According to DFT (PBEsol), BeCd₂S₃ in P3m1, #156 has a lowest zone-centre optic mode frequency (negative when imaginary) of 28.16 1/cm, an average ε∞ of 6.084 and a long-wavelength index of refraction (isotropic average) of 2.467.
At the HSE06+D3 level, Te2Se in P63mc (+2% uniaxial strain along [1-100]) shows a computed band gap of 0.71 eV.
According to PET-OMAD-S (machine-learned potential), Na₄CaSb₂ in R3̄m, #166 has a G_Hill of 14.42 GPa, a VRH Young's modulus of 36.00 GPa, an elastic tensor component C11 of 49.06 GPa, an elastic tensor component C12 of 23.21 GPa, an elastic tensor component C13 of 6.91 GPa and an elastic tensor component C33 of 45.06 GPa.
At the r2SCAN meta-GGA level, V₂WMo in Fm3̄m, #225 (1.5 GPa) (remark: without LO-TO splitting) shows an ω_max(Γ) of 296 1/cm.